First-principles data

Holes in ZrO2 (space group P42/nmc) was studied in PBEsol on HSE06 bands with spin–orbit coupling (remark: The mobility isn't shown to be converged with the carriers' mesh of wavevectors; At their thermal speed the carriers would travel less than 0.5 nm between collisions, so transport in bands, which the calculation assumes, doesn't hold), where its a-axis conductivity mass at room temperature equals 3.7 m₀ and its c-axis conductivity mass at room temperature equals 1.0 m₀.